First-principles data

Sc4SbTe3 [I4/mmm], (100)-oriented surface, 14.5 Å thick; r2SCAN; surface energy σ: 0.4 J/m^2